Computed values

the gas-phase protolysis ReCl5 + HI → ReCl4I + HCl was studied in transition-state theory with Eckart tunneling on ωB97M-V//ωB97X-D3(BJ) (ωB97X-V for some structures) (remark: this method missed its lab check on rates; strong spin-orbit coupling is left out), where its log10 of the fraction of collisions leading to reaction at 100 °C (high-pressure limit) equals -7.3, its log10 of the fraction of collisions leading to reaction at 200 °C (high-pressure limit) equals -6.6, its log10 of the fraction of collisions leading to reaction at 300 °C (high-pressure limit) equals -6.0 and its log10 of the fraction of collisions leading to reaction at 400 °C (high-pressure limit) equals -5.6.
Within transition-state theory with Eckart tunneling on ωB97M-V//ωB97X-D3(BJ), the gas-phase protolysis WBr5 + (CH3)2NNH2 → W(CH3N(CH3)NH)Br4 + HBr (remark: this method missed its lab check on rates; overstated, as the saddle lies below the reactants; strong spin-orbit coupling is left out) is found to have a log10 of the fraction of collisions leading to reaction at 100 °C (high-pressure limit) of -2.6, a log10 of the fraction of collisions leading to reaction at 200 °C (high-pressure limit) of -3.5, a log10 of the fraction of collisions leading to reaction at 300 °C (high-pressure limit) of -4.1 and a log10 of the fraction of collisions leading to reaction at 400 °C (high-pressure limit) of -4.4.
the gas-phase protolysis Rh(C2H4)2(acac) + PH3 → Rh(C2H4)2(PH2) + Hacac (Hacac: acetylacetone (enol), acac: acetylacetonate) was studied in transition-state theory with Eckart tunneling on ωB97M-V//ωB97X-D3(BJ) (remark: this method missed its lab check on rates), where its log10 of the fraction of collisions leading to reaction at 100 °C (high-pressure limit) equals -16.0, its log10 of the fraction of collisions leading to reaction at 200 °C (high-pressure limit) equals -13.4, its log10 of the fraction of collisions leading to reaction at 300 °C (high-pressure limit) equals -11.7 and its log10 of the fraction of collisions leading to reaction at 400 °C (high-pressure limit) equals -10.4.
Within transition-state theory with Eckart tunneling on ωB97M-V//ωB97X-D3(BJ), the gas-phase protolysis Cu(hfac)(vtms) + HI → Cu(vtms)I + Hhfac (Hhfac: hexafluoroacetylacetone (enol), hfac: hexafluoroacetylacetonate, vtms: vinyltrimethylsilane, SiC5H12) (remark: this method missed its lab check on rates) is found to have a log10 of the fraction of collisions leading to reaction at 100 °C (high-pressure limit) of -5.8, a log10 of the fraction of collisions leading to reaction at 200 °C (high-pressure limit) of -5.6, a log10 of the fraction of collisions leading to reaction at 300 °C (high-pressure limit) of -5.4 and a log10 of the fraction of collisions leading to reaction at 400 °C (high-pressure limit) of -5.3.
Within transition-state theory with Eckart tunneling on ωB97M-V//ωB97X-D3(BJ), the gas-phase reaction WCl5F + HF → WCl4F2 + HCl (remark: this method missed its lab check on rates) is found to have a log10 of the fraction of collisions leading to reaction at 100 °C (high-pressure limit) of -13.9, a log10 of the fraction of collisions leading to reaction at 200 °C (high-pressure limit) of -11.8, a log10 of the fraction of collisions leading to reaction at 300 °C (high-pressure limit) of -10.5 and a log10 of the fraction of collisions leading to reaction at 400 °C (high-pressure limit) of -9.5.
Within transition-state theory with Eckart tunneling on ωB97M-V//ωB97X-D3(BJ) (ωB97X-V for some structures), the gas-phase ligand exchange WOF4 + SiH2Cl2 → WH(O)F3 + SiHCl2F (remark: not checked against measurements) is found to have a log10 of the fraction of collisions leading to reaction at 100 °C (high-pressure limit) of -15.8, a log10 of the fraction of collisions leading to reaction at 200 °C (high-pressure limit) of -13.6, a log10 of the fraction of collisions leading to reaction at 300 °C (high-pressure limit) of -12.2 and a log10 of the fraction of collisions leading to reaction at 400 °C (high-pressure limit) of -11.2.
Within transition-state theory with Eckart tunneling on ωB97M-V//ωB97X-D3(BJ), the gas-phase protolysis Ni(CH2CHCH2)Cp + CH3CH(CH3)OH → Ni(CH3CH(CH3)O)Cp + CH3CHCH2 (remark: this method missed its lab check on rates; needs a change of spin, so may be far slower; another path, which needs no crossing of spins, may set the rate) is found to have a log_10 P_rxn per collision (triplet PES, T = 100 °C, high-pressure limit) of -12.8, a log_10 P_rxn per collision (triplet PES, T = 200 °C, high-pressure limit) of -11.3, a log_10 P_rxn per collision (triplet PES, T = 300 °C, high-pressure limit) of -10.3 and a log_10 P_rxn per collision (triplet PES, T = 400 °C, high-pressure limit) of -9.6.
Within transition-state theory with Eckart tunneling on ωB97M-V//ωB97X-D3(BJ), the gas-phase reaction Ru(EtCp)(dmpd) + Si(NH2)4 → Ru(EtCp)(NH2) + Si(NH2)3(CH(C(CH2)(CH3))2) (second reactant: a molecular model of an amino group; surface modeled: silicon nitride; dmpd: 2,4-dimethylpentadienyl) (remark: not checked against measurements; another of the model's groups binds in the highest saddle, which may lie too low) is found to have a log10 of the fraction of collisions leading to reaction at 100 °C (high-pressure limit) of -37.7, a log10 of the fraction of collisions leading to reaction at 200 °C (high-pressure limit) of -30.0, a log10 of the fraction of collisions leading to reaction at 300 °C (high-pressure limit) of -26.1 and a log10 of the fraction of collisions leading to reaction at 400 °C (high-pressure limit) of -23.3.
the gas-phase protolysis Ni(CH2CHCH2)Cp + CH3C(O)OH → Ni(CH3C(O)O)Cp + CH3CHCH2 was studied in transition-state theory with Eckart tunneling on ωB97M-V//ωB97X-D3(BJ) (remark: this method missed its lab check on rates; needs a change of spin, so may be far slower; another path, which needs no crossing of spins, may set the rate), where its log_10 P_rxn per collision (triplet PES, T = 100 °C, high-pressure limit) equals -8.5, its log_10 P_rxn per collision (triplet PES, T = 200 °C, high-pressure limit) equals -7.7, its log_10 P_rxn per collision (triplet PES, T = 300 °C, high-pressure limit) equals -7.2 and its log_10 P_rxn per collision (triplet PES, T = 400 °C, high-pressure limit) equals -6.8.
the gas-phase reaction Al(CH3)2Cl + CH3CH2OH → Al(CH3CH2O)(CH3)Cl + CH4 was studied in transition-state theory with Eckart tunneling on ωB97M-V//ωB97X-D3(BJ) (remark: this method missed its lab check on rates; overstated, as the saddle lies below the reactants), where its log10 of the fraction of collisions leading to reaction at 100 °C (high-pressure limit) equals -2.8, its log10 of the fraction of collisions leading to reaction at 200 °C (high-pressure limit) equals -3.4, its log10 of the fraction of collisions leading to reaction at 300 °C (high-pressure limit) equals -3.8 and its log10 of the fraction of collisions leading to reaction at 400 °C (high-pressure limit) equals -4.1.
Within transition-state theory with Eckart tunneling on ωB97M-V//ωB97X-D3(BJ), the abstraction reaction CuI(g) + SiCl3(g) → Cu(g) + SiCl3I(g) (remark: not checked against measurements; overstated, as the saddle lies below the reactants) is found to have a log10 of the fraction of collisions leading to reaction at 100 °C (high-pressure limit) of -1.1, a log10 of the fraction of collisions leading to reaction at 200 °C (high-pressure limit) of -1.9, a log10 of the fraction of collisions leading to reaction at 300 °C (high-pressure limit) of -2.4 and a log10 of the fraction of collisions leading to reaction at 400 °C (high-pressure limit) of -2.8.
Si(CH3)2(N(CH3)2)(NH2) + NH3 → Si(CH3)(N(CH3)2)(NH2)2 + CH4 (gas phase) was studied in transition-state theory with Eckart tunneling on ωB97M-V//ωB97X-D3(BJ) (remark: this method missed its lab check on rates), where its log10 of the fraction of collisions leading to reaction at 100 °C (high-pressure limit) equals -32.6, its log10 of the fraction of collisions leading to reaction at 200 °C (high-pressure limit) equals -26.9, its log10 of the fraction of collisions leading to reaction at 300 °C (high-pressure limit) equals -23.1 and its log10 of the fraction of collisions leading to reaction at 400 °C (high-pressure limit) equals -20.4.
Within transition-state theory with Eckart tunneling on ωB97M-V//ωB97X-D3(BJ), the gas-phase reaction MoBr4 + CH3OH → Mo(CH3O)Br3 + HBr (remark: this method missed its lab check on rates) is found to have a log10 of the fraction of collisions leading to reaction at 100 °C (high-pressure limit) of -5.9, a log10 of the fraction of collisions leading to reaction at 200 °C (high-pressure limit) of -5.6, a log10 of the fraction of collisions leading to reaction at 300 °C (high-pressure limit) of -5.3 and a log10 of the fraction of collisions leading to reaction at 400 °C (high-pressure limit) of -5.2.
Within transition-state theory with Eckart tunneling on ωB97M-V//ωB97X-D3(BJ), the gas-phase ligand exchange Rh(C2H4)2(acac) + SiH2Cl2 → Rh(C2H4)2Cl + SiH2ClOC(CH3)(CHC(CH3)(O)) (acac: acetylacetonate) (remark: not checked against measurements) is found to have a log10 of the fraction of collisions leading to reaction at 100 °C (high-pressure limit) of -14.1, a log10 of the fraction of collisions leading to reaction at 200 °C (high-pressure limit) of -12.4, a log10 of the fraction of collisions leading to reaction at 300 °C (high-pressure limit) of -11.3 and a log10 of the fraction of collisions leading to reaction at 400 °C (high-pressure limit) of -10.5.
Within transition-state theory with Eckart tunneling on ωB97M-V//ωB97X-D3(BJ), the gas-phase reaction WOCl4 + HBr → WOBrCl3 + HCl (remark: this method missed its lab check on rates) is found to have a log10 of the fraction of collisions leading to reaction at 100 °C (high-pressure limit) of -10.2, a log10 of the fraction of collisions leading to reaction at 200 °C (high-pressure limit) of -8.9, a log10 of the fraction of collisions leading to reaction at 300 °C (high-pressure limit) of -8.0 and a log10 of the fraction of collisions leading to reaction at 400 °C (high-pressure limit) of -7.4.
Within transition-state theory with Eckart tunneling on ωB97M-V//ωB97X-D3(BJ), the gas-phase ligand exchange TaH2Br3 + SiH4 → TaH3Br2 + SiH3Br (remark: not checked against measurements) is found to have a log10 of the fraction of collisions leading to reaction at 100 °C (high-pressure limit) of -15.2, a log10 of the fraction of collisions leading to reaction at 200 °C (high-pressure limit) of -12.9, a log10 of the fraction of collisions leading to reaction at 300 °C (high-pressure limit) of -11.3 and a log10 of the fraction of collisions leading to reaction at 400 °C (high-pressure limit) of -10.2.
the gas-phase reaction SiF4 + (CH3)2NNH2 → SiF3NHN(CH3)2 + HF was studied in transition-state theory with Eckart tunneling on ωB97M-V//ωB97X-D3(BJ) (remark: this method missed its lab check on rates), where its log10 of the fraction of collisions leading to reaction at 100 °C (high-pressure limit) equals -19.2, its log10 of the fraction of collisions leading to reaction at 200 °C (high-pressure limit) equals -16.3, its log10 of the fraction of collisions leading to reaction at 300 °C (high-pressure limit) equals -14.3 and its log10 of the fraction of collisions leading to reaction at 400 °C (high-pressure limit) equals -13.0.
Within transition-state theory with Eckart tunneling on ωB97M-V//ωB97X-D3(BJ), the gas-phase oxidative addition Pt(CH3)2(cod) + HBr → PtH(CH3)2(cod)Br (cod: 1,5-cyclooctadiene) (remark: this method missed its lab check on rates; may be far slower at low pressure) is found to have a log10 of the fraction of collisions leading to reaction at 100 °C (high-pressure limit) of -14.8, a log10 of the fraction of collisions leading to reaction at 200 °C (high-pressure limit) of -12.6, a log10 of the fraction of collisions leading to reaction at 300 °C (high-pressure limit) of -11.1 and a log10 of the fraction of collisions leading to reaction at 400 °C (high-pressure limit) of -10.1.
Within transition-state theory with Eckart tunneling on ωB97M-V//ωB97X-D3(BJ), the bimolecular gas-phase addition step HBr + RuOF4 → Ru(OH)BrF4 (remark: not checked against measurements; spin-contaminated; part of the path wasn't followed, so the barrier may be higher; needs a change of spin, so may be far slower; another path, which needs no crossing of spins, may set the rate; a far lower saddle may exist; may be far slower at low pressure) is found to have a log_10 P_rxn per collision (triplet PES, T = 100 °C, high-pressure limit) of -19.9, a log_10 P_rxn per collision (triplet PES, T = 200 °C, high-pressure limit) of -16.3, a log_10 P_rxn per collision (triplet PES, T = 300 °C, high-pressure limit) of -13.9 and a log_10 P_rxn per collision (triplet PES, T = 400 °C, high-pressure limit) of -12.2.
Within transition-state theory with Eckart tunneling on ωB97M-V//ωB97X-D3(BJ), RhH(CO)4 + In(CH3)3 → Rh(CH3)(CO)4 + InH(CH3)2 (gas-phase ligand exchange) (remark: not checked against measurements; a far lower saddle may exist) is found to have a log10 of the fraction of collisions leading to reaction at 100 °C (high-pressure limit) of -29.9, a log10 of the fraction of collisions leading to reaction at 200 °C (high-pressure limit) of -24.9, a log10 of the fraction of collisions leading to reaction at 300 °C (high-pressure limit) of -21.6 and a log10 of the fraction of collisions leading to reaction at 400 °C (high-pressure limit) of -19.2.
Within transition-state theory with Eckart tunneling on ωB97M-V//ωB97X-D3(BJ), the gas-phase ligand exchange Ni(acac)2 + Al(CH3)2Cl → Ni(acac)Cl + Al(acac)(CH3)2 (acac: acetylacetonate) (remark: not checked against measurements; in ωB97M-V at 300 °C it's limited by collisions, so only an upper bound; a ground state's spin is unsure; overstated, as the saddle lies below the reactants) is found to have a log10 of the fraction of collisions leading to reaction at 100 °C (high-pressure limit) of 0.0, a log10 of the fraction of collisions leading to reaction at 200 °C (high-pressure limit) of 0.0, a log10 of the fraction of collisions leading to reaction at 300 °C (high-pressure limit) of -0.3 and a log10 of the fraction of collisions leading to reaction at 400 °C (high-pressure limit) of -1.1.
Within transition-state theory with Eckart tunneling on ωB97M-V//ωB97X-D3(BJ), the gas-phase ligand exchange Mo((CH3)3CN)2(N(CH3)2)2 + BH3 → MoH((CH3)3CN)2(N(CH3)2) + BH2N(CH3)2 (remark: not checked against measurements; in ωB97M-V at 300 °C it's limited by collisions, so only an upper bound; overstated, as the saddle lies below the reactants) is found to have a log10 of the fraction of collisions leading to reaction at 100 °C (high-pressure limit) of 0.0, a log10 of the fraction of collisions leading to reaction at 200 °C (high-pressure limit) of 0.0, a log10 of the fraction of collisions leading to reaction at 300 °C (high-pressure limit) of 0.0 and a log10 of the fraction of collisions leading to reaction at 400 °C (high-pressure limit) of 0.0.
Within transition-state theory with Eckart tunneling on ωB97M-V//ωB97X-D3(BJ), the gas-phase reaction Ti(CH3O)Br3 + CH3OH → Ti(CH3O)2Br2 + HBr (remark: this method missed its lab check on rates) is found to have a log10 of the fraction of collisions leading to reaction at 100 °C (high-pressure limit) of -7.4, a log10 of the fraction of collisions leading to reaction at 200 °C (high-pressure limit) of -6.9, a log10 of the fraction of collisions leading to reaction at 300 °C (high-pressure limit) of -6.6 and a log10 of the fraction of collisions leading to reaction at 400 °C (high-pressure limit) of -6.3.
Within transition-state theory with Eckart tunneling on ωB97M-V//ωB97X-D3(BJ), the gas-phase ligand exchange HfF4 + BBr3 → HfBrF3 + BBr2F (remark: not checked against measurements; part of the path wasn't followed, so the barrier may be higher; overstated, as the saddle lies below the reactants) is found to have a log10 of the fraction of collisions leading to reaction at 100 °C (high-pressure limit) of -3.0, a log10 of the fraction of collisions leading to reaction at 200 °C (high-pressure limit) of -3.3, a log10 of the fraction of collisions leading to reaction at 300 °C (high-pressure limit) of -3.6 and a log10 of the fraction of collisions leading to reaction at 400 °C (high-pressure limit) of -3.7.
the gas-phase reaction SiI(OCH3)3 + HI → SiI2(OCH3)2 + CH3OH was studied in transition-state theory with Eckart tunneling on ωB97M-V//ωB97X-D3(BJ) (remark: this method missed its lab check on rates), where its log10 of the fraction of collisions leading to reaction at 100 °C (high-pressure limit) equals -16.6, its log10 of the fraction of collisions leading to reaction at 200 °C (high-pressure limit) equals -14.1, its log10 of the fraction of collisions leading to reaction at 300 °C (high-pressure limit) equals -12.4 and its log10 of the fraction of collisions leading to reaction at 400 °C (high-pressure limit) equals -11.2.
Within transition-state theory with Eckart tunneling on ωB97M-V//ωB97X-D3(BJ), the gas-phase abstraction Ti(CH3)Cl3 + Cl → Ti(CH2)Cl3 + HCl (remark: not checked against measurements) is found to have a log10 of the fraction of collisions leading to reaction at 100 °C (high-pressure limit) of -2.8, a log10 of the fraction of collisions leading to reaction at 200 °C (high-pressure limit) of -2.8, a log10 of the fraction of collisions leading to reaction at 300 °C (high-pressure limit) of -2.7 and a log10 of the fraction of collisions leading to reaction at 400 °C (high-pressure limit) of -2.7.
Within transition-state theory with Eckart tunneling on ωB97M-V//ωB97X-D3(BJ), the gas-phase proton-transfer ligand exchange between MoO2I2 and (CH3)2NNH2 forming MoO2(CH3N(CH3)NH)I + HI (remark: this method missed its lab check on rates) is found to have a log10 of the fraction of collisions leading to reaction at 100 °C (high-pressure limit) of -7.4, a log10 of the fraction of collisions leading to reaction at 200 °C (high-pressure limit) of -7.3, a log10 of the fraction of collisions leading to reaction at 300 °C (high-pressure limit) of -7.2 and a log10 of the fraction of collisions leading to reaction at 400 °C (high-pressure limit) of -7.1.
Mo(N(CH3)2)4 + SiH2Cl2 → Mo(N(CH3)2)3(SiHCl2) + HN(CH3)2 (silylation, gas phase) was studied in transition-state theory with Eckart tunneling on ωB97M-V//ωB97X-D3(BJ) (remark: not checked against measurements; part of the path wasn't followed, so the barrier may be higher), where its log10 of the fraction of collisions leading to reaction at 100 °C (high-pressure limit) equals -18.8, its log10 of the fraction of collisions leading to reaction at 200 °C (high-pressure limit) equals -16.0, its log10 of the fraction of collisions leading to reaction at 300 °C (high-pressure limit) equals -14.2 and its log10 of the fraction of collisions leading to reaction at 400 °C (high-pressure limit) equals -12.9.
Within transition-state theory with Eckart tunneling on ωB97M-V//ωB97X-D3(BJ), the gas-phase reaction NbF3I2 + HI → NbF2I3 + HF (remark: this method missed its lab check on rates) is found to have a log10 of the fraction of collisions leading to reaction at 100 °C (high-pressure limit) of -10.7, a log10 of the fraction of collisions leading to reaction at 200 °C (high-pressure limit) of -9.4, a log10 of the fraction of collisions leading to reaction at 300 °C (high-pressure limit) of -8.5 and a log10 of the fraction of collisions leading to reaction at 400 °C (high-pressure limit) of -7.9.
the gas-phase reaction BClI2 + HI → BI3 + HCl was studied in transition-state theory with Eckart tunneling on ωB97M-V//ωB97X-D3(BJ) (remark: this method missed its lab check on rates), where its log10 of the fraction of collisions leading to reaction at 100 °C (high-pressure limit) equals -18.8, its log10 of the fraction of collisions leading to reaction at 200 °C (high-pressure limit) equals -15.7, its log10 of the fraction of collisions leading to reaction at 300 °C (high-pressure limit) equals -13.7 and its log10 of the fraction of collisions leading to reaction at 400 °C (high-pressure limit) equals -12.2.
Within transition-state theory with Eckart tunneling on ωB97M-V//ωB97X-D3(BJ), the gas-phase CpH-elimination reaction Ir(cod)Cp + N2H4 → Ir(NH2NH)(cod) + CpH (cod: 1,5-cyclooctadiene) (remark: this method missed its lab check on rates) is found to have a log10 of the fraction of collisions leading to reaction at 100 °C (high-pressure limit) of -25.6, a log10 of the fraction of collisions leading to reaction at 200 °C (high-pressure limit) of -21.4, a log10 of the fraction of collisions leading to reaction at 300 °C (high-pressure limit) of -18.6 and a log10 of the fraction of collisions leading to reaction at 400 °C (high-pressure limit) of -16.7.
Within transition-state theory with Eckart tunneling on ωB97M-V//ωB97X-D3(BJ), the gas-phase addition MoO2Cl2 + SiCl(CH3)3 → MoO(Si(CH3)3(O))Cl3 (remark: not checked against measurements; may be far slower at low pressure) is found to have a log10 of the fraction of collisions leading to reaction at 100 °C (high-pressure limit) of -18.4, a log10 of the fraction of collisions leading to reaction at 200 °C (high-pressure limit) of -15.9, a log10 of the fraction of collisions leading to reaction at 300 °C (high-pressure limit) of -14.2 and a log10 of the fraction of collisions leading to reaction at 400 °C (high-pressure limit) of -13.0.